Computed values

| Crystal | Symmetry | Case | Method | Remark | Result |
|---|---|---|---|---|---|
| gaseous SrH2⁻ | - | doublet, anion of: strontium dihydride | ωB97X-D3(BJ) | - | zero-point energy 0.150 eV |
| octafluorocyclobutane adsorbed on Ru(0001), with a quarter layer of O in hcp hollows (2×2) | - | coverage 0.99 per nm², intact | r2SCAN+rVV10 | not checked against measurements | ΔE_ads (negative means binding) -0.53 eV |
| clean Ir(111) | - | C atom (bonded to O and Co, and to 3 Ir of the surface) of intact adsorbed CoCp(CO)2, coverage 0.98 per nm² | PBEsol ΔSCF on r2SCAN+rVV10 geometries | not checked against measurements; partly dissociated, with a bond stretched by over 18%; at best metastable, as a reacted form is lower | XPS chemical shift of C 1s from C bonded to O and Co in gas-phase cyclopentadienylcobalt dicarbonyl, with the work function of the surface before adsorption added -1.91 eV |
| initially bare monoclinic ZrO2(-111), after adsorbing 1.5 HBr per nm² | - | 1.33 nm² cell | r2SCAN+rVV10 | - | valence band maximum of the slab relative to vacuum -6.99 eV; LUMO energy of the slab with respect to the vacuum level -3.06 eV |
| the gas-phase dissociation Mg(iPr)Cl → MgCl + iPr | - | - | ωB97M-V//ωB97X-D3(BJ) | not checked against measurements | 0 K bond dissociation energy 2.24 eV |
| amorphous InGaZnO4 (cooled at 3 K/ps) | - | H atom (neighbours Zn at 1.81 Å (which has 4 O), Zn at 2.13 Å (4 O); nearest O at 2.35 and 2.39 Å) with the most spin in its sphere at interstitial H (charge 0; as H on metal; nearest metals Zn at 1.8 Å, Zn at 2.1 Å, In at 2.6 Å, Zn at 2.8 Å and In at 3.1 Å) | DFT-r2SCAN | a learned potential made the glass; the structure isn't a minimum in HSE06; this form is never the stable one in HSE06 | s-like net spin within the atom's PAW radius 0.273 electrons |
| Sb-doped Si₃Ge (P-4m2, 6.25% of Ge sites substituted, 7.5×10²⁰ cm⁻³) | - | ordered alloy, periodic array of neutral dopants, at the undoped r2SCAN lattice, no spin-orbit coupling | DFT-r2SCAN | the same calculation in HSE06 missed its lab check; the sampled k-points may miss some valleys | Fermi energy referenced to the VBM 0.942 eV; electron conductivity effective mass 0.444 m_e; ħω_p 1.53 eV |
| H2 adsorbed on Al-terminated Al3Ti(110) | - | - | detailed balance with unit sticking on optB88-vdW//rev-vdW-DF2 | the same calculation in rev-vdW-DF2 missed its lab check on binding energies | log10 k_des (s⁻¹) at 200 °C 11.1; log10 k_des (s⁻¹) at 300 °C 11.1; log10 k_des (s⁻¹) at 400 °C 11.0 |
| ZrI + Cl⁻ channel of DEA to gaseous ZrClI | - | - | CCSD(T)//ωB97X-D3(BJ) | not checked against measurements; a ground state's spin is unsure | minimum energy thermochemically required for the reaction at 0 K 1.90 eV |
| the gas-phase dissociative ionization e⁻ + CoEt(CO)3 → Co(CO)3⁺ + C2H5 + 2 e⁻ | - | - | B2GP-PLYP-D3(BJ)//ωB97X-D3(BJ) | not checked against measurements; the double hybrid and the other functionals disagree | minimum energy thermochemically required for the reaction at 0 K 10.48 eV |
| polar orthorhombic (Pca21) HfO₂ with Sr on 3.12% of the cation sites and compensating vacancies on 1.56% of the O sites | - | (001) film at +2% biaxial strain, one quasi-random Hf31SrO63 cell, single domain, axis 1 the long one and 3 along the polarization as counted from fluorite | r2SCAN+rVV10 | - | clamped-ion piezoelectric stress constant e33 0.53 C/m2; internal-strain part of the piezoelectric stress constant e33 -2.59 C/m2; clamped-ion C33 422 GPa |
| a-SiO₂ with 1.4 free OH/nm² | - | top Si atom (originally bonded to 4 O) carrying 3 tfac (the surface has 3 H on its O atoms; tfac = trifluoroacetylacetonate), 1.45 nm² cell | r2SCAN+rVV10 | another bridge of the slab opens too; crowded by its periodic images; one patch of a glass that a learned potential made; the site is in a strained three-membered ring; the surface is metastable, as it has a lower form | Si Bader charge 3.37 e; sum of the Bader charges of the ligands -2.49 e; displacement of the Si atom toward the vacuum 2.81 Å; smallest bond length linking the silicon atom to the surface 1.67 Å; number of bonds still linking the Si atom to the surface 1 |
| monoclinic hafnium oxide | - | point defect Si_{Hf}, charge -1, spin 1/2, about C1 symmetry, nucleus: O with 1 Si at 1.70 Å and 2 Hf at 2.13 Å, 1.7 Å from the atom with the most spin | PBEsol on HSE06 geometries | - | isotropic part of the ¹⁷O hyperfine tensor -28.6 MHz; electron–nuclear dipolar coupling constant T for ¹⁷O (A∥ = A_iso + 2T) -7.37 MHz; ¹⁷O quadrupole coupling constant 2.32 MHz; spin density integrated over the atom's Voronoi cell 0.046 electrons |
| Si (silicon) | - | point defect Reᵢ, charge -1, spin 1, about Td symmetry, nucleus: Si with 4 Si at 2.31 to 2.35 Å, 4.76 Å from the atom with the most spin, mean of 4 alike | r2SCAN on HSE06 geometries | sensitive to the k-mesh | spin density integrated over the atom's Voronoi cell 0.011 electrons |
| [WO₃(O₂)]²⁻ dianion in the aqueous phase | - | roughly trigonal bipyramidal, singlet, ligand bound by 2 O; ligand, in any protonation state: peroxide | ωB97M-V/SMD//B3LYP-D4 with no outer waters | - | IAO partial charge of W 2.02 e; partial charge of the coordinated O₂ group in the intrinsic atomic orbital basis -1.19 e; ⟨q_IAO(O_oxo)⟩ -0.94 e |
| the aqueous half-reaction [Fe(OH)4]⁻ + H⁺ + e⁻ ⇌ [Fe(OH)3(H2O)]⁻ | - | - | PBE0-D3(BJ)/SMD//B3LYP-D4 with no outer waters | the same calculation in ωB97M-V/SMD missed its lab check; the method's mean absolute error on like measurements is 0.38 V | E°_red (vs. SHE) -0.09 V |
| gaseous TaO(OMe)3 | - | - | PBE0-D3(BJ) | - | minimum Ta-O distance from the central atom to a ligand 1.722 Å; longest Ta-O bond length, centre to ligand 1.887 Å; intrinsic atomic orbital charge on the central Ta 1.77 e; net Bader charge on the Ta center 2.85 e |
| rupture of the Si–N bond of Si(NH₂)₃-N(SiH₃)₂ (a molecular model of silicon nitride) by the HF₂⁻ anion together with the NH₄⁺ cation in water | - | 3 further explicit waters, etchant at 1 mol/L, its parts already together, associative path | ωB97M-V/SMD//B3LYP-D4 | this method missed its lab check; probably overstates the barrier, as another protonated group would leave first; a lower path may exist; ωB97M-V's Si-N barriers are far below those from measured etch rates | ΔG‡ at 25 °C (maximum rise in G from the reactants or any prior on- or off-path minimum) 103.1 kJ mol⁻¹; base-10 logarithm of the per-bond Eyring rate in s⁻¹ at 25 °C and a pre-associated etchant concentration of 1 mol L⁻¹ -5.3 |
| C solute atom at the [1-10]-axis Σ11 symmetric tilt CSL boundary on the (113) plane of fcc Cu | - | one solute atom per 0.85 nm² | RPBE | only its sign in r2SCAN was checked against measurements | Rice-Wang embrittlement energy per solute atom, signed negative for embrittlers and positive for cohesion enhancers, solute at its lowest-energy site on either fracture surface -0.08 eV |
| an O vacancy in amorphous In-Zn oxide (In:Zn = 1:2) | - | 156-atom sample no. 3, Fermi level at the conduction band minimum, against ½O2 | DFT-r2SCAN | a learned potential made the glass; not checked against measurements | formation plus migration energy for long-range diffusion, from the lowest-energy site, charge state +2 2.60 eV |
| α-alumina | - | point defect B_{O} | DD-RSH-CAM | - | zero-phonon line (ZPL) for electron capture at q = +3 5.07 eV; relaxation energy for electron capture in charge state +3 1.73 eV; average phonon energy ⟨ħω⟩ for electron trapping at a defect of charge +3 99 meV; HR factor S, lower limit (e⁻ capture, charge state +3) 17.4; classical electron capture barrier ΔEb (initial charge +3) 1.62 eV; emission peak energy for radiative electron capture in charge state +3 3.34 eV |
| pair of neutral Mn and Ag atoms in vacuum | - | lowest electronic state found, spin-unrestricted | scalar-relativistic r2SCAN | - | ⟨S²⟩ value at R = 0.6 Å 2.05; ⟨S²⟩ value at R = 0.7 Å 2.05; ⟨S²⟩ value at R = 0.8 Å 2.06; ⟨S²⟩ value at R = 0.9 Å 2.06; ⟨S²⟩ value at R = 1 Å 2.06; ⟨S²⟩ value at R = 1.1 Å 2.06 |
| bare Mo(110) versus amorphous SiO2 with 4.1 OH per nm² | - | initial uptake of MoCl5 after the inhibitor pyridine (100 Pa; a full layer wherever it stays), precursor at 10 Pa | transition-state theory on rev-vdW-DF2//r2SCAN+rVV10 (no better than guessing on published processes) | this method missed its lab check on sticking probabilities; first steps on ideal surfaces, not a film's selectivity; one patch of a glass that a learned potential made; the limits are for a further step that takes 1 s or no time; the slab has a lower form; this approach missed its lab check on selectivity; uptake on Mo(110) may be too high; uptake on SiO2 may be too low | lower bound on log10 of the ratio of uptake rates, Mo(110) to SiO₂, at 400 °C -4.0; lower bound on log10 of the ratio of uptake rates, Mo(110) to SiO₂, at 550 °C -5.8; upper limit of the log10 uptake-rate ratio Mo(110)/SiO₂ at 400 °C 2.5; upper limit of the log10 uptake-rate ratio Mo(110)/SiO₂ at 550 °C 2.8 |
| aqueous conversion of [Zn(CN)(H2O)5]⁺ (octahedral, singlet, ligand bound by 1 C) to [Zn(CN)(H2O)3]⁺ (tetrahedral, singlet, ligand bound by 1 C) | - | balanced by liquid water; ligand, in any protonation state: cyanide | PBE0-D3(BJ)/SMD//B3LYP-D4 with no outer waters | not checked against measurements | standard Gibbs energy change at 25 °C -2.6 kJ mol⁻¹ |
| native copper oxide modeled as Cu₂O(100) with 5.6 bridging OH nm⁻² | - | reaction Hf(MeCp)2Me(OMe) → Hf(MeCp)2(OMe)* + Me* (Hf(MeCp)2Me(OMe) = methoxo(methyl)bis(methylcyclopentadienyl)hafnium), 1.43 nm² cell, gas at 10 Pa | transition-state theory on r2SCAN+rVV10 | this method missed its lab check on sticking probabilities; the product can fall back, so it assumes a further step that takes 1 s; with estimated vibrations | log10 of the net turnover frequency in s⁻¹ at 150 °C, neglecting competing reactions -3.2; log10 of the net turnover frequency in s⁻¹ at 250 °C, neglecting competing reactions -3.6; log10 of the net turnover frequency in s⁻¹ at 350 °C, neglecting competing reactions -5.5; log10 of the net turnover frequency in s⁻¹ at 450 °C, neglecting competing reactions -7.1 |
| rutile-type TiO₂ | - | (100) film at -0.5% biaxial strain, space group Pnnm, the ideal rutile cell's axes | DFT-PBEsol | the same calculation in r2SCAN+rVV10 missed its lab check; its symmetry isn't settled; r2SCAN+rVV10 missed a lab check of how strain shifts anatase's soft mode; undoped rutile TiO2 comes out much too soft | ω_soft (E ∥ a) 89 1/cm; soft-mode frequency along the b axis 100 1/cm; c-axis soft-mode frequency 79 1/cm; fraction of the a-axis ionic permittivity due to the soft mode 0.99; Δε_soft/ε_ion along b 0.99; relative contribution of the soft mode to the lattice dielectric constant along c 1 |
| Cu interstitial in a-Al₃O₃N | - | charge -1, mean over cells' lowest sites | DFT-r2SCAN | this method missed its lab check; a learned potential made the glass | NN distance around Cu 1.98 Å |
| 16-formula-unit anatase TiO₂ cell containing 2 Sc_Ti and 1 oxygen vacancy (V_O) | - | lowest arrangement found, stress-free, space group Pm, the ideal anatase cell's axes a ≤ b | DFT (LDA) | the same calculation in r2SCAN+rVV10 missed its lab check | ω_soft (E ∥ a) 260 1/cm; soft-mode frequency along the b axis 178 1/cm; c-axis soft-mode frequency 326 1/cm; fraction of the a-axis ionic permittivity due to the soft mode 0.19; Δε_soft/ε_ion along b 0.22; relative contribution of the soft mode to the lattice dielectric constant along c 0.24 |
| pair of neutral As and Pt atoms in vacuum | - | lowest electronic state found, classical scattering by the repulsive part of the potential, As striking Pt at rest, by laboratory energy | scalar-relativistic r2SCAN | not checked against measurements | nuclear stopping power per unit atomic number density at 138 eV 261 eV Å²; nuclear stopping power per unit atomic number density at 415 eV 519 eV Å²; nuclear stopping power per unit atomic number density at 1384 eV 982 eV Å²; nuclear stopping power per unit atomic number density at 4152 eV 1640 eV Å² |
| reaction MoBr* + H* → Mo* + HBr* on Si-terminated Mo₅Si₃(110) | - | - | harmonic transition-state theory on optB88-vdW//rev-vdW-DF2 | the same calculation in rev-vdW-DF2 missed its lab check on barriers; the saddle is mainly another motion than the bond's breaking | common logarithm of the rate constant of the forward reaction in s⁻¹ per site, at 200 °C and unit coverages -12.5; common logarithm of the rate constant of the forward reaction in s⁻¹ per site, at 300 °C and unit coverages -7.8; common logarithm of the rate constant of the forward reaction in s⁻¹ per site, at 400 °C and unit coverages -4.4; log10 kb (s⁻¹ per site, unit coverages) at 300 °C 12.5 |
| gaseous SiMe3(vinyl) | - | - | PBE0-D3(BJ) | - | dipole moment 0.17 D; orbital energy of the HOMO -7.61 eV; calculated H-L gap 7.38 eV; zero-point vibrational correction 402.2 kJ mol⁻¹; standard molar entropy at 298 K 394 J/(mol K); calculated harmonic wavenumber of the strongest IR absorption band 856 1/cm |
| MgAl2O4 spinel | Fd-3m | Hf on Al's site | DFT-r2SCAN | - | no. of unpaired electrons for defect charge +1 0.0; no. of unpaired electrons for defect charge 0 1 |